{"formula": "tantalum silicide (Ta2Si)", "sg": "I4/mcm", "case": "suspended (110)-oriented film, 0.73 nm in thickness,, [001] transport at 300 K, 7 atomic layers, two Ta-terminated surfaces with an as-cut outer Ta–Si interlayer distance of 0.75 Å", "xc": "PBEsol + non-self-consistent spin-orbit coupling on rescaled r2SCAN geometries", "remark": "not checked against measurements", "ballistic Landauer conductance per unit width at μ − E_F = -0.2 eV [G₀/nm]": 4.77, "ballistic Landauer conductance per unit width at μ − E_F = -0.1 eV [G₀/nm]": 4.54, "ballistic Landauer conductance per unit width at μ − E_F = +0.1 eV [G₀/nm]": 5.80, "ballistic Landauer conductance per unit width at μ − E_F = +0.2 eV [G₀/nm]": 6.06}
{"formula": "NbSi2", "sg": "P6222", "case": "free-standing 0.79 nm thick (10-10) film, 11 atomic layers, both faces Si-terminated and cut 0.66 Å above the next Si layer, 300 K, current along [1-210]", "xc": "r2SCAN meta-GGA", "remark": "not checked against measurements", "ballistic Landauer conductance per unit width at μ − E_F = -0.2 eV [G₀/nm]": 4.03, "ballistic Landauer conductance per unit width at μ − E_F = -0.1 eV [G₀/nm]": 2.88, "ballistic Landauer conductance per unit width at μ − E_F = +0.1 eV [G₀/nm]": 2.23, "ballistic Landauer conductance per unit width at μ − E_F = +0.2 eV [G₀/nm]": 2.22}
{"formula": "Au", "sg": "Fm-3m", "case": "free-standing 0.71 nm thick (111) film, 3 atomic layers, with 6.8 Cl atoms/nm² adsorbed in an ordered layer on the top face, 300 K, current along [1-21]", "xc": "PBEsol on rescaled r2SCAN geometries", "remark": "not checked against measurements; the adsorbed atoms are so close that they probably repel and overlap", "ballistic Landauer conductance per unit width at μ − E_F = -0.2 eV [G₀/nm]": 7.44, "ballistic Landauer conductance per unit width at μ − E_F = -0.1 eV [G₀/nm]": 7.87, "ballistic Landauer conductance per unit width at μ − E_F = +0.1 eV [G₀/nm]": 6.89, "ballistic Landauer conductance per unit width at μ − E_F = +0.2 eV [G₀/nm]": 6.71}
{"formula": "Al3Zr", "sg": "I4/mmm", "case": "free-standing 0.44 nm thick (101) film, D023 structure, 9 atomic layers, both faces Al-terminated and cut 0.49 Å above the next Al layer, 300 K, current along [1-1-1]", "xc": "PBEsol + non-self-consistent spin-orbit coupling on rescaled r2SCAN geometries", "remark": "not checked against measurements; the relaxation wasn't fully converged; functionals differ widely on its moments", "ballistic conductance normalised to width [G₀/nm]": 3.19, "ballistic conductance per unit area [×10¹⁵ S/m²]": 0.565, "conductance per unit cross section relative to bulk in the ballistic limit": 1.80, "conductivity ratio σ/σ_bulk assuming equal, constant relaxation times": 0.787}
{"formula": "Re", "sg": "P6_3/mmc", "case": "suspended (10-10)-oriented film, 0.72 nm in thickness,, 6 atomic layers, both surfaces Re-terminated and cleaved 0.80 Å above the next layer, T = 300 K, transport along [0001]", "xc": "PBEsol + non-self-consistent spin-orbit coupling on rescaled r2SCAN geometries", "remark": "not checked against measurements", "ballistic Landauer conductance per unit width at μ − E_F = -0.2 eV [G₀/nm]": 10.8, "ballistic Landauer conductance per unit width at μ − E_F = -0.1 eV [G₀/nm]": 10.2, "ballistic Landauer conductance per unit width at μ − E_F = +0.1 eV [G₀/nm]": 7.81, "ballistic Landauer conductance per unit width at μ − E_F = +0.2 eV [G₀/nm]": 7.43}
{"formula": "palladium silicide (Pd2Si)", "sg": "P-62m", "case": "suspended (11-20)-oriented film, 0.32 nm in thickness,, asymmetric slab of 5 atomic layers, Pd-terminated top surface cut 0.44 Å above the next Pd plane, T = 300 K, transport along [1-100]", "xc": "PBEsol on rescaled r2SCAN geometries", "remark": "not checked against measurements", "ballistic Landauer conductance per unit width at μ − E_F = -0.1 eV [G₀/nm]": 1.35}